Calculated properties

Formula & Space group & Method & Result \\
\hline
ZnFe4Sc & F-43m & r2SCAN meta-GGA & Sc 3d contribution to N(E_F) in states per eV per Sc atom 0.29; Fe 3d contribution to N(E_F) in states per eV per Fe atom 0.44; Zn 3d contribution to N(E_F) in states per eV per Zn atom 0.011 \\
Al5Ru6Nb & Immm & r2SCAN meta-GGA & electric field gradient V_zz at Nb -0.60 ×10²¹ V/m²; asymmetry parameter η of the Nb EFG tensor 0.01; size of the Nb NMR quadrupolar coupling C_Q 4.63 MHz; frequency of the uppermost Nb NQR line 0.771 MHz \\
Ag2CoCr2S6 & C2/m & r2SCAN meta-GGA & C44 3.5 GPa; C55 4.6 GPa; C66 38.0 GPa; C15 2.9 GPa; C25 3.7 GPa; C35 16.3 GPa \\
Ta2Nb4Si3C3 & C2/c & r2SCAN meta-GGA & minimum Ta–C interatomic distance 2.19 Å; minimum Nb–C interatomic distance 2.22 Å; minimum Nb–Si interatomic distance 2.64 Å \\
RhNaF5 & C2/c & r2SCAN meta-GGA & Rh 4d electron count per atom (filled states) 6.6; mean energy of the filled rhodium 4d states measured from the valence band edge -3.33 eV; F 2p electron count per atom (filled states) 5.5; mean energy of the filled fluorine 2p states measured from the valence band edge -3.65 eV \\
SnTiNa2F8 & Cmmm & r2SCAN meta-GGA & size of the Ti NMR quadrupolar coupling C_Q 11.1 MHz; frequency of the uppermost Ti NQR line 2.23 MHz; electric field gradient V_zz at Sn -23.4 ×10²¹ V/m²; asymmetry parameter η of the Sn EFG tensor 0.30 \\
CoSc6Sb2 & P-62m & r2SCAN meta-GGA & Sc 3d electron count per atom (filled states) 1.9; band center ε_3d − E_F of occupied Sc states -1.55 eV; Co 3d electron count per atom (filled states) 7.9; band center ε_3d − E_F of occupied Co states -1.91 eV; Sb 5s electron count per atom (filled states) 1.6; band center ε_5s − E_F of occupied Sb states -10.07 eV \\
Ga3RhMg2 & C2/c & r2SCAN meta-GGA & bare plasma frequency ω_pl 3.82 eV; RMS Fermi velocity 6.46 ×10⁵ m/s; product of resistivity and mean free path 23.3 ×10⁻¹⁶ Ω m²; ω_p,min 3.49 eV; highest plasma frequency ω_p in any direction 4.30 eV; best-axis ρλ 19.3 ×10⁻¹⁶ Ω m² \\